With r²SCAN, we obtain for Na<sub>2</sub>ZnCl<sub>4</sub> (sodium zinc chloride) (space group No. 121) a theoretical density of 1.97 g/cc, a decomposition energy ΔE<sub>d</sub> (compound minus competing phases) of 61 meV per atom and a cohesive energy of 3.01 eV/atom.
Calculations on the Fe-Cu-Be compound Fe<sub>2</sub>CuBe<sub>3</sub> (space group No. 194) with r²SCAN yield a theoretical density of 5.91 g/cc, a decomposition energy ΔE<sub>d</sub> (compound minus competing phases) of 66 meV per atom, a cohesive energy of 4.21 eV/atom and a D(E<sub>F</sub>) of 0.33 per eV per atom.
Calculations on cubic Laves phase LuCo2 (space group Fd-3m) with r²SCAN yield a theoretical density of 11.08 g/cc, a cohesive energy of 4.79 eV/atom and a D(E<sub>F</sub>) of 1.065 per eV per atom.
Calculations on CsFePd<sub>3</sub>As<sub>2</sub> (cesium iron palladium arsenide) (space group No. 139) with r²SCAN yield a theoretical density of 7.13 g/cc, a decomposition energy ΔE<sub>d</sub> (compound minus competing phases) of 82 meV per atom, a cohesive energy of 3.70 eV/atom and a D(E<sub>F</sub>) of 0.54 per eV per atom.